Computed values

Within B2GP-PLYP-D3(BJ)//ωB97X-D3(BJ), the gas-phase dissociative electron attachment e⁻ + NEtMe2 → (CH3)2NCHCH3⁻ + H (parent molecule: ethyldimethylamine) (remark: not checked against measurements) is found to have a thermodynamic energy threshold E_thr at 0 K of 4.16 eV.
the gas-phase dissociative electron attachment e⁻ + TeCl(OiPr) → Te(OiPr)⁻ + Cl was studied in B2GP-PLYP-D3(BJ)//ωB97X-D3(BJ) (remark: not checked against measurements), where its thermodynamic energy threshold E_thr at 0 K equals 0.86 eV.
Within CCSD(T)//ωB97X-D3(BJ), the gas-phase dissociative electron attachment e⁻ + SiHEt3 → SiHEt2⁻ + C2H5 (remark: not checked against measurements) is found to have a thermodynamic energy threshold E_thr at 0 K of 2.63 eV.
the gas-phase dissociative ionization e⁻ + Hf(MeCp)2Me(OMe) → Hf(MeCp)2Me + OCH3⁺ (rearranged) + 2 e⁻ was studied in r2SCAN-D4//ωB97X-D3(BJ) (remark: not checked against measurements), where its thermodynamic energy threshold E_thr at 0 K equals 11.87 eV.
Within CCSD(T)//ωB97X-D3(BJ), the gas-phase dissociative electron attachment e⁻ + GaMe2(OEt) → GaMe(OEt) + CH3⁻ (remark: not checked against measurements) is found to have a thermodynamic energy threshold E_thr at 0 K of 3.18 eV.
Within r2SCAN-D4//ωB97X-D3(BJ), H-atom loss on electron ionization of gaseous Sn(O)H (products: SnO⁺ + H + 2 e⁻) (remark: not checked against measurements) is found to have a thermodynamic energy threshold E_thr at 0 K of 10.53 eV.
dissociative electron capture by gaseous AlF2(NH2) to give AlF(NH2)⁻ and atomic fluorine was studied in r2SCAN-D4//ωB97X-D3(BJ) (remark: not checked against measurements), where its thermodynamic energy threshold E_thr at 0 K equals 5.36 eV.
Within CCSD(T)//ωB97X-D3(BJ), the gas-phase dissociative electron attachment e⁻ + GeMe(OH) → GeMe + OH⁻ (remark: not checked against measurements) is found to have a thermodynamic energy threshold E_thr at 0 K of 2.66 eV.
the dipolar dissociation (DD) channel e⁻ + COS → S⁻ + [CO]⁺ + e⁻ (gas phase) was studied in r2SCAN-D4//ωB97X-D3(BJ) (remark: not checked against measurements), where its thermodynamic energy threshold E_thr at 0 K equals 15.35 eV.
the gas-phase ion-pair formation e⁻ + Mo(iPr)F5 → MoF5⁻ + iPr⁺ + e⁻ was studied in B2GP-PLYP-D3(BJ)//ωB97X-D3(BJ) (remark: not checked against measurements), where its thermodynamic energy threshold E_thr at 0 K equals 5.22 eV.
the gas-phase dissociative ionization e⁻ + AlH2(NEt2) → AlH(NEt2) + H⁺ + 2 e⁻ was studied in B2GP-PLYP-D3(BJ)//ωB97X-D3(BJ) (remark: not checked against measurements), where its thermodynamic energy threshold E_thr at 0 K equals 17.15 eV.
Within ωB97M-V//ωB97X-D3(BJ), gas-phase negative ion formation via e⁻ + SiBrI → SiBr + I⁻ (remark: not checked against measurements) is found to have a thermodynamic energy threshold E_thr at 0 K of -0.05 eV.
the gas-phase dissociative electron attachment e⁻ + MoCp2Br → MoCpBr + Cp⁻ was studied in r2SCAN-D4//ωB97X-D3(BJ) (remark: not checked against measurements), where its thermodynamic energy threshold E_thr at 0 K equals 1.80 eV.
Within CCSD(T)//ωB97X-D3(BJ), the dipolar dissociation (DD) channel e⁻ + PdOCl → Cl⁻ + [PdO]⁺ + e⁻ (gas phase) (remark: not checked against measurements) is found to have a thermodynamic energy threshold E_thr at 0 K of 8.40 eV.
Within PBE0-D3(BJ)//ωB97X-D3(BJ), the gas-phase dissociative electron attachment e⁻ + iPr → CH3CH⁻ + CH3 (parent molecule: isopropyl radical) (remark: not checked against measurements) is found to have a thermodynamic energy threshold E_thr at 0 K of 3.95 eV.
Cl-atom loss on electron ionization of gaseous ReOCl2 (products: ReOCl⁺ + Cl + 2 e⁻) was studied in ωB97M-V//ωB97X-D3(BJ) (remark: not checked against measurements), where its thermodynamic energy threshold E_thr at 0 K equals 13.40 eV.
Within r2SCAN-D4//ωB97X-D3(BJ), the electron-induced cleavage of a free Sn(SiH3)2 molecule into neutral Sn(SiH3), the SiH3⁺ fragment ion and 2 outgoing electrons (remark: not checked against measurements) is found to have a thermodynamic energy threshold E_thr at 0 K of 10.41 eV.
the gas-phase dissociative ionization e⁻ + ZnEt(OSiMe3) → Zn(OSiMe3) + C2H5⁺ + 2 e⁻ was studied in B2GP-PLYP-D3(BJ)//ωB97X-D3(BJ) (remark: not checked against measurements), where its thermodynamic energy threshold E_thr at 0 K equals 11.03 eV.
the gas-phase dissociative ionization e⁻ + MoF5(NH2) → MoF4(NH2)⁺ + F + 2 e⁻ was studied in r2SCAN-D4//ωB97X-D3(BJ) (remark: not checked against measurements), where its thermodynamic energy threshold E_thr at 0 K equals 12.73 eV.
Within CCSD(T)//ωB97X-D3(BJ), the gas-phase dissociative electron attachment e⁻ + SnMe2(NH2)2 → SnMe2(NH2) + NH2⁻ (remark: not checked against measurements) is found to have a thermodynamic energy threshold E_thr at 0 K of 2.56 eV.
the gas-phase ion-pair formation e⁻ + RuCpH → RuH⁺ + Cp⁻ + e⁻ was studied in PBE0-D3(BJ)//ωB97X-D3(BJ) (remark: not checked against measurements; a ground state's spin is unsure), where its thermodynamic energy threshold E_thr at 0 K equals 10.13 eV.
Within ωB97M-V//ωB97X-D3(BJ), the gas-phase dissociative attachment of an electron to Sn(O2CH)2 (ionic fragment: rearranged Sn(O2CH)⁻, neutral fragment: O2CH) (remark: not checked against measurements) is found to have a thermodynamic energy threshold E_thr at 0 K of 3.38 eV.
Within PBE0-D3(BJ)//ωB97X-D3(BJ), the gas-phase dissociative ionization e⁻ + SbH2(OMe) → SbH2 + OCH3⁺ (rearranged) + 2 e⁻ (remark: not checked against measurements) is found to have a thermodynamic energy threshold E_thr at 0 K of 9.91 eV.
Within ωB97M-V//ωB97X-D3(BJ), the gas-phase dissociative electron attachment e⁻ + Ni(CO)3(PMe3) → Ni(CO)3⁻ + PMe3 (remark: not checked against measurements; the double hybrid and the other functionals disagree) is found to have a thermodynamic energy threshold E_thr at 0 K of 0.42 eV.
Within ωB97M-V//ωB97X-D3(BJ), the Co⁻ + H channel of DEA to gaseous CoH (remark: not checked against measurements; the double hybrid and the other functionals disagree) is found to have a thermodynamic energy threshold E_thr at 0 K of 1.83 eV.
Within CCSD(T)//ωB97X-D3(BJ), the gas-phase dissociative electron attachment e⁻ + SiH2Me2 → SiHMe2⁻ + H (remark: not checked against measurements) is found to have a thermodynamic energy threshold E_thr at 0 K of 3.00 eV.
Within r2SCAN-D4//ωB97X-D3(BJ), the capture of a free electron by vapor-phase GaCl(OH) with dissociation to GaCl⁻ + OH (remark: not checked against measurements) is found to have a thermodynamic energy threshold E_thr at 0 K of 1.86 eV.
Within PBE0-D3(BJ)//ωB97X-D3(BJ), the gas-phase dissociative ionization e⁻ + Nb(NEt2)3 → Nb(NEt2)2⁺ (rearranged) + NEt2 + 2 e⁻ (remark: not checked against measurements) is found to have a thermodynamic energy threshold E_thr at 0 K of 8.58 eV.
the gas-phase dissociative ionization e⁻ + Mg(tBu)Cl → Mg(tBu) + Cl⁺ + 2 e⁻ was studied in B2GP-PLYP-D3(BJ)//ωB97X-D3(BJ) (remark: not checked against measurements), where its thermodynamic energy threshold E_thr at 0 K equals 17.62 eV.
the electron-induced loss of a singly charged chlorine cation from gas-phase AuCl3 leaving neutral AuCl2 and 2 free electrons was studied in B2GP-PLYP-D3(BJ)//ωB97X-D3(BJ) (remark: not checked against measurements), where its thermodynamic energy threshold E_thr at 0 K equals 14.17 eV.
O-atom loss on electron ionization of gaseous SbOF (products: SbF⁺ + O + 2 e⁻) was studied in r2SCAN-D4//ωB97X-D3(BJ) (remark: not checked against measurements), where its thermodynamic energy threshold E_thr at 0 K equals 13.47 eV.
Within r2SCAN-D4//ωB97X-D3(BJ), dissociative electron capture by gaseous GeFCl2 to give GeCl2⁻ and atomic fluorine (remark: not checked against measurements) is found to have a thermodynamic energy threshold E_thr at 0 K of 1.82 eV.